Computed values

Formula	Symmetry	Theory	Remark	Magnetic moment [μB per atom]
Mg5O7Zn2	Pmmn	r2SCAN	-	0.00
BeN2Si	Pca21	HSE06	-	0.00
Cu2Nb3Pb2	Cmmm	r2SCAN	-	0.00
AlBe3N4OP	P21	r2SCAN+rVV10	-	0.00
Bi2Ca7O6Si	Cmcm	r2SCAN	-	0.00
CaN3Ti2	P-3m1	r2SCAN+rVV10	-	0.00
K2Ca2YCu4Sn4	R-3m	r2SCAN+rVV10	-	0.00
LiO2Sc	R-3m	r2SCAN	-	0.00
MgFeSi2Te2	C2/m	r2SCAN	the magnetic order is undecided	0.01
tolovkite (IrSSb)	-	r2SCAN+rVV10	-	0.00
Hf2TiO6	C2/c	HSEsol	-	0.00
CaEr6Ir14Si14Sr	Pmm2	r2SCAN	4f moments left out	0.00
AgF63Sb16Zn8	Cm	rev-vdW-DF2	-	0.00
La2PbBi	I41/amd	r2SCAN+rVV10	-	0.00
LiB8N8	P3m1	r2SCAN+D4	-	0.00
Rb3Nb8O12	I4mm	r2SCAN	the magnetic order is undecided	0.04
W2N3	P6322	r2SCAN	-	0.00
ZnBeTe2	P-4m2	r2SCAN+rVV10	-	0.00
Ag15B16AtO32	P1	r2SCANh	-	0.00
HfO12V4	R-3	HSE06	-	0.00
N2O3Ti3	Cmc21	HSE06	-	0.00
MAX-phase Cr2GaN	-	r2SCAN	-	0.00
SiTa4Te4	Pbam	r2SCAN	-	0.00
C3Ir2Ti4	P-3m1	r2SCAN	-	0.00
CsTa9Te16	P-3m1	r2SCAN+rVV10	-	0.00
OsTa4	I4/m	r2SCAN	-	0.00
HfInRhTc	F-43m	r2SCAN	-	0.00
Ba2PtI2	R-3m	optB86b-vdW	-	0.00
O17Pb15Ti	Pmm2	r2SCAN+rVV10	-	0.00
Cs2MgTe2	P42/mcm	r2SCAN+rVV10	-	0.00
Ge4K7NaO17Zn4	P21	r2SCAN	-	0.00
S4Y3	I4/mmm	r2SCAN	-	0.00